WCs2OBr3Cl2 (Fmm2, No. 42) by DFT-PBEsol -> formation energy referenced to the I4mm phases of Cs2WOBr5 and Cs2WOCl5 3.320 meV/atom
WCs2OBrCl4 (I4mm, No. 107) by DFT-PBEsol -> formation energy referenced to the I4mm phases of Cs2WOBr5 and Cs2WOCl5 3.726 meV/atom